- amorphous SiO2 film surface with an areal OH density of 4.1/nm², reaction O-H* + SiH3(NSi2H6) → O-SiH3* + disilazane, 1.45 nm² surface unit cell, gas-phase pressure of 10 Pa: transition-state theory on optB88-vdW//r²SCAN+rVV10 (remark: not checked against measurements; one patch of a glass that a learned potential made; the slab has a lower form) log10 of the rate constant of desorption of the gaseous product in s⁻¹ (250 °C) 12.5